ScTi4Ir5 in P4/mmm, (110) surface, 4.2 Å film / DFT-r2SCAN / work function φ: 4.2 eV
CoBr2 in P-3m1, sheet, 4 layers / DFT-r2SCAN / CBM depth below vacuum: 5.1 eV
(100) In3TiZr4 surface in I4/mmm, 4.3 Å film / DFT-HSE06 / calculated energy gap: 0.0 eV
ZrHfCSb in P6_3mc, neutral interstitial antimony, 32-atom cell / DFT-PBEsol / electronic DOS in a window of about ±0.4 eV centered on the Fermi energy: 0.427 states/eV per atom
Zn4P2BrCl in I-4 / PBEsol+D3(BJ) / electron effective mass m*: 0.17 m₀
(010) In2Cu3Pd4 surface in C2/m, 8.1 Å film / OFR2 (remark: doubtful: it includes the strain energy of another functional's geometry) / γ_surf: 1.4 J m-2
ZrHf4S5Se5 in Cm, sheet, 1 layer / HSE06+D3 (remark: doubtful) / E_vac − E_VBM: 6.3 eV
IrLiCs2Br6 in P-3m1, tellurium incorporated on the bromine sublattice, 1 in 18 / r2SCAN+D3(BJ)-ATM / energy of substitution: 2.3 eV